Within r2SCAN+U, Fr2LiPuI6 [#225] is found to have an on-site magnetic moment m_Pu of 4.92 μ_B. Within r2SCAN, ZrMn2Al5 [I4/mmm] is found to have an on-site magnetic moment m_Mn of 2.93 μ_B. CoPdZn2 [#123] was studied in r2SCAN, where its on-site magnetic moment m_Co equals 1.65 μ_B. PbCuPuS3 [P21/m] was studied in r2SCAN, where its on-site magnetic moment m_Pu equals 4.73 μ_B. Within r2SCAN+rVV10, C19H12CoN4O4 [#9] is found to have an on-site magnetic moment m_Co of 2.52 μ_B. Within r2SCAN+rVV10, C18H22CuN4O6 [#2] is found to have an on-site magnetic moment m_Cu of 0.64 μ_B. K4IrO6 [R-3c] was studied in r2SCAN, where its on-site magnetic moment m_Ir equals 0.31 μ_B. Within r2SCAN+U, Ti2VO5 [Cmcm] is found to have an on-site magnetic moment m_Ti of 0.25 μ_B and an on-site magnetic moment m_V of 1.80 μ_B.